First-principles data

[HSE06 on r2SCAN geometries] InGaZnO₄ in a low-density amorphous state at 5.24 g/cm³, O atom (bonded to 1 In and 2 Zn; 3.76 Å from the defect) at interstitial H (charge -1; as H on metal; nearest metals In at 1.8 Å, In at 1.9 Å, Zn at 2.6 Å, Ga at 2.8 Å and In at 3.4 Å) (remark: such values missed their lab check; a learned potential made the glass; usually not the lowest form at this charge; includes a lasting rearrangement of the glass): C_Q (e²qQ/h) of ¹⁷O = 2.36 MHz